According to r2SCAN+D4, Zr2COI2 (P2/c) has a crystallographic density Dx of 5.11 g/cm^3 and a decomposition energy ΔEd (compound minus competing phases) of 93 meV per atom.

At the hybrid DFT (HSE06) level, Cs2AgRhCl6 (Fm-3m) shows a theoretical minimum vertical gap between the valence and conduction bands of 2.28 eV.